{"formula": "C2 Fe17 La2", "sg": "C2/m", "xc": "r²SCAN", "lanthanum 5d density of states at the Fermi energy per eV per lanthanum atom": 0.48, "lanthanum 4f density of states at the Fermi energy per eV per lanthanum atom": 0.079, "iron 3d density of states at the Fermi energy per eV per iron atom": 0.43, "carbon 2p density of states at the Fermi energy per eV per carbon atom": 0.42}
{"formula": "Ag2 Au1 Br8 Pb1", "sg": "P2/m", "xc": "r2SCAN+rVV10", "silver 4d density of states at the Fermi energy per eV per silver atom": 0.42, "lead 6s density of states at the Fermi energy per eV per lead atom": 0.025, "lead 6p density of states at the Fermi energy per eV per lead atom": 0.064, "gold 5d density of states at the Fermi energy per eV per gold atom": 0.74, "bromine 4p density of states at the Fermi energy per eV per bromine atom": 0.47}
{"formula": "ordered Hf0.5Ti1.5N", "sg": "C2/m", "xc": "r²SCAN", "hafnium 5d density of states at the Fermi energy per eV per hafnium atom": 0.28, "titanium 3d density of states at the Fermi energy per eV per titanium atom": 1.10, "nitrogen 2p density of states at the Fermi energy per eV per nitrogen atom": 0.082}
{"formula": "Ag1 C1 Cr1 Sc2", "sg": "P4/mmm", "xc": "r²SCAN", "scandium 3d density of states at the Fermi energy per eV per scandium atom": 0.45, "chromium 3d density of states at the Fermi energy per eV per chromium atom": 0.39, "silver 4d density of states at the Fermi energy per eV per silver atom": 0.052, "carbon 2p density of states at the Fermi energy per eV per carbon atom": 0.082}
{"formula": "Bi1 Ni2 Y5", "sg": "I4/mcm", "xc": "r²SCAN", "yttrium 4d density of states at the Fermi energy per eV per yttrium atom": 0.96, "nickel 3d density of states at the Fermi energy per eV per nickel atom": 0.33, "bismuth 6s density of states at the Fermi energy per eV per bismuth atom": 0.026, "bismuth 6p density of states at the Fermi energy per eV per bismuth atom": 0.14}
{"formula": "Ba2AgZn3Bi4", "sg": "P-4m2", "xc": "r2SCAN+rVV10", "barium 5d density of states at the Fermi energy per eV per barium atom": 0.24, "silver 4d density of states at the Fermi energy per eV per silver atom": 0.014, "zinc 3d density of states at the Fermi energy per eV per zinc atom": 0.006, "bismuth 6s density of states at the Fermi energy per eV per bismuth atom": 0.025, "bismuth 6p density of states at the Fermi energy per eV per bismuth atom": 0.31}
{"formula": "Ge3 La2 Rh4", "sg": "Cmce", "xc": "r²SCAN", "lanthanum 5d density of states at the Fermi energy per eV per lanthanum atom": 0.41, "lanthanum 4f density of states at the Fermi energy per eV per lanthanum atom": 0.061, "rhodium 4d density of states at the Fermi energy per eV per rhodium atom": 0.39, "germanium 4s density of states at the Fermi energy per eV per germanium atom": 0.030, "germanium 4p density of states at the Fermi energy per eV per germanium atom": 0.32}
{"formula": "C2 Co1 Tm1", "sg": "Amm2", "xc": "r²SCAN", "thulium 5d density of states at the Fermi energy per eV per thulium atom": 0.24, "cobalt 3d density of states at the Fermi energy per eV per cobalt atom": 0.82, "carbon 2p density of states at the Fermi energy per eV per carbon atom": 0.13}
{"formula": "Mg3 Sr2 Zn4", "sg": "Cmce", "xc": "r²SCAN", "strontium 4d density of states at the Fermi energy per eV per strontium atom": 0.80, "zinc 3d density of states at the Fermi energy per eV per zinc atom": 0.005}
{"formula": "Ag2 Hg2 I3", "sg": "C2/m", "xc": "r2SCAN+rVV10", "silver 4d density of states at the Fermi energy per eV per silver atom": 0.008, "mercury 5d density of states at the Fermi energy per eV per mercury atom": 0.007, "iodine 5p density of states at the Fermi energy per eV per iodine atom": 0.064}
{"formula": "Pd9 Sb1 Y2", "sg": "P4/mmm", "xc": "r²SCAN", "yttrium 4d density of states at the Fermi energy per eV per yttrium atom": 0.18, "palladium 4d density of states at the Fermi energy per eV per palladium atom": 0.079, "antimony 5s density of states at the Fermi energy per eV per antimony atom": 0.011, "antimony 5p density of states at the Fermi energy per eV per antimony atom": 0.25}
{"formula": "CePa8", "sg": "I4/mmm", "xc": "r²SCAN", "cerium 5d density of states at the Fermi energy per eV per cerium atom": 0.33, "cerium 4f density of states at the Fermi energy per eV per cerium atom": 1.20, "protactinium 6d density of states at the Fermi energy per eV per protactinium atom": 0.36, "protactinium 5f density of states at the Fermi energy per eV per protactinium atom": 1.21}
{"formula": "Au1 C1 Y3", "sg": "Pnma", "xc": "r²SCAN", "yttrium 4d density of states at the Fermi energy per eV per yttrium atom": 0.98, "gold 5d density of states at the Fermi energy per eV per gold atom": 0.067, "carbon 2p density of states at the Fermi energy per eV per carbon atom": 0.15}
{"formula": "HfPd3", "sg": "Pm-3m", "xc": "r²SCAN", "hafnium 5d density of states at the Fermi energy per eV per hafnium atom": 0.12, "palladium 4d density of states at the Fermi energy per eV per palladium atom": 0.027}
{"formula": "Hg1 Pd1 Pr1", "sg": "P-62m", "xc": "r²SCAN", "praseodymium 5d density of states at the Fermi energy per eV per praseodymium atom": 1.14, "palladium 4d density of states at the Fermi energy per eV per palladium atom": 0.15, "mercury 5d density of states at the Fermi energy per eV per mercury atom": 0.020}
{"formula": "Cu1 La2 Pt3 Si4", "sg": "P-4m2", "xc": "r²SCAN", "lanthanum 5d density of states at the Fermi energy per eV per lanthanum atom": 0.59, "lanthanum 4f density of states at the Fermi energy per eV per lanthanum atom": 0.092, "platinum 5d density of states at the Fermi energy per eV per platinum atom": 0.21, "copper 3d density of states at the Fermi energy per eV per copper atom": 0.13, "silicon 3p density of states at the Fermi energy per eV per silicon atom": 0.33}
{"formula": "Al4 Ca2 Cu1 Pd3", "sg": "P-4m2", "xc": "r²SCAN", "calcium 3d density of states at the Fermi energy per eV per calcium atom": 0.44, "palladium 4d density of states at the Fermi energy per eV per palladium atom": 0.20, "copper 3d density of states at the Fermi energy per eV per copper atom": 0.098, "aluminum 3p density of states at the Fermi energy per eV per aluminum atom": 0.57}
{"formula": "Cu1 Ni5 Te8", "sg": "F-43m", "xc": "r²SCAN", "copper 3d density of states at the Fermi energy per eV per copper atom": 0.15, "nickel 3d density of states at the Fermi energy per eV per nickel atom": 0.68, "tellurium 5s density of states at the Fermi energy per eV per tellurium atom": 0.040, "tellurium 5p density of states at the Fermi energy per eV per tellurium atom": 0.50}
{"formula": "LaPd5P", "sg": "P4/mmm", "xc": "r²SCAN", "lanthanum 5d density of states at the Fermi energy per eV per lanthanum atom": 0.30, "lanthanum 4f density of states at the Fermi energy per eV per lanthanum atom": 0.030, "palladium 4d density of states at the Fermi energy per eV per palladium atom": 0.20, "phosphorus 3p density of states at the Fermi energy per eV per phosphorus atom": 0.55}
{"formula": "Ga1 Rh5 Zn6", "sg": "Immm", "xc": "r²SCAN", "rhodium 4d density of states at the Fermi energy per eV per rhodium atom": 0.32, "zinc 3d density of states at the Fermi energy per eV per zinc atom": 0.011, "gallium 4s density of states at the Fermi energy per eV per gallium atom": 0.096, "gallium 4p density of states at the Fermi energy per eV per gallium atom": 0.25}
{"formula": "Ca1 Co1 Ga4 Ir2", "sg": "R-3m", "xc": "r²SCAN", "calcium 3d density of states at the Fermi energy per eV per calcium atom": 0.28, "cobalt 3d density of states at the Fermi energy per eV per cobalt atom": 0.53, "iridium 5d density of states at the Fermi energy per eV per iridium atom": 0.42, "gallium 4s density of states at the Fermi energy per eV per gallium atom": 0.040, "gallium 4p density of states at the Fermi energy per eV per gallium atom": 0.23}
{"formula": "Ag5 Te3", "sg": "I4/mcm", "xc": "r2SCAN+rVV10", "silver 4d density of states at the Fermi energy per eV per silver atom": 0.034, "tellurium 5s density of states at the Fermi energy per eV per tellurium atom": 0.003, "tellurium 5p density of states at the Fermi energy per eV per tellurium atom": 0.31}
{"formula": "Fe1 Ir9 Ta2", "sg": "P4/mmm", "xc": "r²SCAN", "tantalum 5d density of states at the Fermi energy per eV per tantalum atom": 0.20, "iron 3d density of states at the Fermi energy per eV per iron atom": 0.31, "iridium 5d density of states at the Fermi energy per eV per iridium atom": 0.54}
{"formula": "Y2Sc", "sg": "Cm", "xc": "r²SCAN", "yttrium 4d density of states at the Fermi energy per eV per yttrium atom": 0.75, "scandium 3d density of states at the Fermi energy per eV per scandium atom": 0.76}